Calculated properties

polar orthorhombic (Pca21) HfO2 with Ba on 6.25% of the cation sites and Mo on 6.25% of the cation sites, stress-free, one quasi-random Hf28Ba2Mo2O64 cell by r2SCAN+rVV10 → d_mean(Mo), bond length 1.935 Å